DFT results

zinc and tungsten co-doped GaN, hexagonal BN-like polymorph with planarity enforced, 25% and 8.33% of cation sites respectively (fully relaxed Ga<sub>32</sub>Zn<sub>12</sub>W<sub>4</sub>N<sub>48</sub> supercell, one special quasi-random structure) was studied in HSE06 on r²SCAN+rVV10 geometries (remark: not checked against measurements; a structure has almost no gap, so the k-mesh may be too coarse), where its energy relative to the wurtzite phase equals 346.6 meV per formula unit.
Within DFT (LDA), zincblende AlN with 8.33% Sb cation substitution (fully relaxed Al<sub>44</sub>Sb<sub>4</sub>N<sub>48</sub> supercell, one special quasi-random structure) (remark: not checked against measurements) is found to have an energy relative to the wurtzite phase of 31.1 meV per formula unit.